DFT results

rev-vdW-DF2 run on N2H4 adsorbed on (CH3)3CN-precovered Mo(110) with 2.9 (CH3)3CN per nm², simulation cell of 1.75 nm² in the surface plane finished: longest N-H bond length in the adsorbate = 1.03 Å